Computed values

Meep, on r2SCAN gives Ag4Pd3 (Immm) a wire grid polariser extinction ratio (ER) at 365 nm of 22.0 dB and a transmittance of the wire-grid polarizer at 365 nm of 65 %.